DFT-r2SCAN gives zircon-type terbium chromate(V) (remark: 4f moments left out) a net moment of 0.17 μB per atom. r2SCAN+rVV10 gives ZnIn2SnAs4 [I-42m] a net moment of 0.00 μB per atom. r2SCAN+U predicts that YCu2O4 [C2/c] has a net moment of 0.00 μB per atom. HSEsol predicts that BiGa2S4 [P4/nnc] has a net moment of 0.00 μB per atom.